Within r²SCAN+U, bilayer manganite LaMn₂O₇Sr₂ is found to have a V_zz at the Sr nucleus of -3.14 ×10²¹ V/m², a η of the EFG at Sr of 0.00, a magnitude of C_Q(Sr) of 23.2 MHz, a position of the highest-frequency peak in the strontium NQR spectrum of 3.86 MHz, a V_zz at the La nucleus of 0.07 ×10²¹ V/m² and a η of the EFG at La of 0.00.
Within r²SCAN+rVV10, C24H24MnN2O8 in P-1 is found to have a V_zz at the N nucleus of -7.61 ×10²¹ V/m², a η of the EFG at N of 0.20, a magnitude of C_Q(N) of 3.76 MHz, a position of the highest-frequency peak in the nitrogen NQR spectrum of 3.01 MHz, a V_zz at the Mn nucleus of 2.22 ×10²¹ V/m² and a η of the EFG at Mn of 0.85.